Computed values

r2SCAN gives Ti4Ta2MoWSi8 [Amm2] a mean bond length at the W site for 12-fold coordination of 2.765 Å.
HSE06 predicts that the N(O) defect (next to 1 W) in tungsten trioxide (WO3) [P-421m] (4.17% N doping) (remark: doubtful: the cells may differ in a second way, such as a distortion that only some of them made, so their differences needn't come from the stated change) has a calculated largest gap near E_F of 1.346 eV and a calculated occupied-unoccupied gap of 1.346 eV. Measurements on undoped WO3 (phase not stated) find a band gap of 2.7 eV (indirect, approximate).
r2SCAN gives a neutral Cu interstitial in Cu [Fm-3m] (27-atom cell, from the pure elements) a defect formation energy of 4.91 eV.
WC gives the (001) Al2 Ga2 Ge1 O8 surface [C2/m] (22.9 Å thick film) a calculated band-gap energy of 1.40 eV.